Calculated properties

TiIrSi2 (Pmc21), (010) surface, 14.0 Å film by r2SCAN+rVV10 => electronic DOS in a window of about ±0.2 eV centered on the Fermi energy 0.571 states/eV per atom
orthorhombic Si₂CGe (Pmn2₁) by LDA => electronic DOS in a window of about ±0.2 eV centered on the Fermi energy 0.115 states/eV per atom
PdSe2 (Pa-3), (100) surface, 9.5 Å film by PBEsol => electronic DOS in a window of about ±0.2 eV centered on the Fermi energy 0.407 states/eV per atom
orthorhombic CoPtGeSi (100) surface (Pmn2₁), 7.0 Å film by r²SCAN => electronic DOS in a window of about ±0.2 eV centered on the Fermi energy 0.602 states/eV per atom
monoclinic Cr₃Te₄ (001) surface, 12.3 Å film by PBE => electronic DOS in a window of about ±0.2 eV centered on the Fermi energy 0.452 states/eV per atom, degree of spin polarisation around E_F 87.06 %, maximum site-projected spin moment 3.351 μ_B
B2 HfRu (Pm-3m), (110) surface, 11.4 Å film by revPBE => electronic DOS in a window of about ±0.2 eV centered on the Fermi energy 0.583 states/eV per atom
A7 Sb by LDA (remark: doubtful) => electronic DOS in a window of about ±0.2 eV centered on the Fermi energy 0.090 states/eV per atom
trigonal Co₂NiSi₆ (112̄0) surface (P3̄m1), 5.6 Å film by r²SCAN => electronic DOS in a window of about ±0.2 eV centered on the Fermi energy 0.481 states/eV per atom
rhombohedral Ta₂Nb₂C₃ (112̄0) surface (R3m), 6.2 Å film by PBEsol => electronic DOS in a window of about ±0.2 eV centered on the Fermi energy 0.710 states/eV per atom
monoclinic NbReSi₄ (C2/m) by PBE => electronic DOS in a window of about ±0.2 eV centered on the Fermi energy 0.194 states/eV per atom
tetragonal ordered CrSe₀.₅Te₀.₅ (P4mm) by PBE => electronic DOS in a window of about ±0.2 eV centered on the Fermi energy 0.795 states/eV per atom, mean Fermi speed 2.178 10⁵ m/s, degree of spin polarisation around E_F 42.83 %, maximum site-projected spin moment 0.282 μ_B
ordered Mg₀.₇₅Cd₀.₂₅, (0001) surface slab, about 10 Å thick, with Au for the outermost Cd by PBE (remark: doubtful) => electronic DOS in a window of about ±0.2 eV centered on the Fermi energy 0.424 states/eV per atom